First-principles data

formula  space group  case  theory  remark  result
gas-phase ion-pair formation e⁻ + GeH(OMe) → GeH⁻ + OCH3⁺ (rearranged) + e⁻  -  -  B2GP-PLYP-D3(BJ)//ωB97X-D3(BJ)  not checked against measurements  0 K thermochemical threshold energy 9.92 eV
180° DW on (010) in o-Hf0.5Zr0.5O2 (Pca21)  -  with the tetragonal pattern reversed and the polar layers shifted by half a cell, cations ordered in planes that alternate along c, at +1% biaxial strain across the polar axis  r2SCAN+rVV10  not checked against measurements  polarization change across the domain wall, O staying in its cation tetrahedron 100.6 μC cm⁻²; lattice expansion perpendicular to the wall plane 4 pm
amorphous HfO2 with 6.7 OH per nm², carrying the product of O-H* + MoO2Cl2 → O-MoO2Cl* + HCl  -  H2 adsorbed, 1.19 nm² surface unit cell, gas-phase pressure of 10 Pa  transition-state theory on rev-vdW-DF2//r2SCAN+rVV10  not checked against measurements; one patch of a glass that a learned potential made  log10 θ_mol,eq (fractional, non-reactive) at 250 °C -7.5
180°-twisted PtSe2 bilayer with AbC AcB stacking  -  anion positions in capital letters, lowest atomic plane first  DFT (LDA)  not checked against measurements  van der Waals gap (distance between facing atomic planes) 2.650 Å; potential step (top vacuum minus bottom vacuum) 109.7 mV; interlayer C-mode frequency (rigid-layer approximation) 20.4 cm⁻¹; layer-breathing phonon frequency with the layers treated as rigid 31.7 cm⁻¹; mean on-site electrostatic potential of the top layer with respect to that of the bottom layer 95.1 mV
WC (tungsten monocarbide)  P-6m2  molybdenum diffusion by exchange with a vacancy, substituting for W, as a complex with a vacant W site  optB86b-vdW on r2SCAN geometries  not checked against measurements; activation energies built on it missed their lab check  migration barrier within the (001) plane 3.95 eV; upper bound on the migration barrier for three-dimensional diffusion 3.96 eV; peak energy of the highest impurity–vacancy exchange step, measured from the most strongly bound impurity–vacancy pair 3.69 eV
aqueous conversion of [B(HO2)(OH)3]⁻ (tetrahedral, singlet, ligand bound by 1 O, protonated at O) to [BO(HO2)(OH)]⁻ (trigonal planar, singlet, ligand bound by 1 O, protonated at O)  -  balanced by liquid water; ligand, in any protonation state: peroxide  LC-ωPBE-D3(BJ)/SMD//B3LYP-D4 with no outer waters  not checked against measurements  standard Gibbs free energy change at 25 °C 18.3 kJ mol⁻¹
dissociation of adsorbed BH2Cl into adsorbed BH2 and Cl on Ir(111)  -  -  r2SCAN+rVV10//rev-vdW-DF2  the same calculation in rev-vdW-DF2 missed its lab check; the barrier may be far too high, as the path may not begin at the reactant's lowest pose; further bonds break past the saddle  activation barrier relative to the adsorbed reactant 1.28 eV; saddle-point energy with respect to the gaseous reactant -1.15 eV
wurtzite-structure ZnO with 33.3% of its cation sites occupied by Be  -  unstressed, disorder represented by a single Zn32Be16O48 quasirandom cell  r2SCAN+rVV10  not checked against measurements  ε11^S (static, ⊥ c) 8.79; static dielectric tensor component ε33 at fixed strain 9.71